Within DFT-r2SCAN, Cu5Sn in F-43m is found to have an electronic density of states near the Fermi level (within about 0.2 eV) of 0.399 states/eV per atom, a direction-averaged Drude plasma frequency of 6.965 eV and a direction-averaged ρλ of 8.691 10⁻¹⁶ Ω m². LaGa3Al in I4mm was studied in DFT-HSE06, where its electronic density of states near the Fermi level (within about 0.2 eV) equals 0.285 states/eV per atom. Within DFT-PBEsol, Bi4GaIn3 in I-42m (using the In3GaSb4 cell parameters) is found to have an electronic density of states near the Fermi level (within about 0.2 eV) of 0.062 states/eV per atom. AuSe2 in P63/mmc was studied in rev-vdW-DF2, where its electronic density of states near the Fermi level (within about 0.2 eV) equals 0.581 states/eV per atom. Within DFT-HSE06, BaIrGe in P4/nmm (-3% biaxial strain in the (001) plane) is found to have an electronic density of states near the Fermi level (within about 0.2 eV) of 0.522 states/eV per atom, an E_strain of 22.89 meV atom⁻¹ and a ⟨σ_∥⟩ (tension positive) of -4.127 GPa. W2CuAl5 in P4/mmm was studied in DFT-HSE06, where its electronic density of states near the Fermi level (within about 0.2 eV) equals 0.070 states/eV per atom. Within DFT-PBEsol, Ba2SiGe in Amm2 is found to have an electronic density of states near the Fermi level (within about 0.2 eV) of 0.339 states/eV per atom, an isotropic shear modulus μ (Hill approximation) of 18.69 GPa, a Young's modulus (Voigt–Reuss–Hill average) of 47.52 GPa, a direction-averaged Drude plasma frequency of 1.952 eV, a direction-averaged ρλ of 52.96 10⁻¹⁶ Ω m² and an isotropic Poisson ratio (VRH) of 0.272. Within HSE12s, HgMoRu in I4mm (using the MoRuAu cell parameters) is found to have an electronic density of states near the Fermi level (within about 0.2 eV) of 0.389 states/eV per atom and an average Fermi velocity of 4.887 10⁵ m/s.